RPBE run on Sn3SiO8 in Cmmm (remark: doubtful: it includes the strain energy of another functional's geometry) finished: formation energy = -1.56 eV per atom
MS2 run on F8PbSnSr2 in P4mm (remark: doubtful: it includes the strain energy of another functional's geometry) finished: formation energy = -3.07 eV per atom
vdW-DF-C09 run on O5TiW in Amm2 finished: formation energy = -2.73 eV per atom
MS2 run on PbHgSe2 in P-4m2 finished: formation energy = -0.19 eV per atom
DFT (r2SCAN) run on AlGaS3 in R-3 finished: formation energy = -0.94 eV per atom
SevenNet-l3i5 (machine-learned potential) run on CaLa2TiO6 in R-3 finished: formation energy = -3.28 eV per atom
DFT-PBEsol run on ZnAl in Cmmm finished: formation energy = 0.09 eV per atom
DFT-PBE run on Hg2Be2S3Se in P3m1 finished: formation energy = -0.39 eV per atom
MACE-MPA-0+D3(BJ) (machine-learned potential) run on CdO2Sn in P2_1/m finished: formation energy = -1.28 eV per atom
DFT (LDA) run on NbWO4 in Cmmm (remark: doubtful: it includes the strain energy of another functional's geometry) finished: formation energy = -2.56 eV per atom
DFT (r2SCAN) run on Zr2PtAg in P4/mmm (remark: doubtful: it includes the strain energy of another functional's geometry) finished: formation energy = -0.50 eV per atom
WC run on Ga6As5Sb in Cm finished: formation energy = -0.27 eV per atom
DFT-PBE run on Fe9Rh3B4 in Pm finished: formation energy = -0.22 eV per atom
DFT-PBE run on C3GeSi4 in P-43m finished: formation energy = 0.23 eV per atom
DFT-PBE run on Na2NbO6Ta in R3 finished: formation energy = -2.60 eV per atom
PET-OMat-S+D3(BJ) (machine-learned potential) run on AlAs6Ga2In3 in P3m1 finished: formation energy = -0.21 eV per atom
DFT-PBE run on MnMoP3Ta in R3 finished: formation energy = -0.59 eV per atom
PET-OMat-S (machine-learned potential) run on AlFeHfZr in F-43m finished: formation energy = 0.02 eV per atom
DFT-PBEsol run on NbZn in P4/mmm finished: formation energy = -0.09 eV per atom
SCAN run on MoO6W in Cmm2, starting from Cmm2 polymorph 1 (remark: doubtful: it includes the strain energy of another functional's geometry) finished: formation energy = -2.18 eV per atom
PET-OMat-S (machine-learned potential) run on AgIn2 in C2/m (remark: doubtful: it relaxed to a cell whose proportions differ from the given one's by over 8%) finished: formation energy = 0.02 eV per atom
PW91 run on NaTiO3 in P4mm finished: formation energy = -2.27 eV per atom
DFT-PBEsol run on MgLu2In in Fm-3m finished: formation energy = -0.28 eV per atom
DFT-PBEsol run on 19H-silicon carbide finished: formation energy = -0.27 eV per atom [experiment: SiC (phase not stated): formation enthalpy -0.338 eV/atom (298 K, marked uncertain)]